First-principles data

Within PBEsol, InAg2Sb [Pmma] (remark: doubtful: it includes the strain energy of another functional's geometry) is found to have a formation enthalpy of 0.05 eV/atom.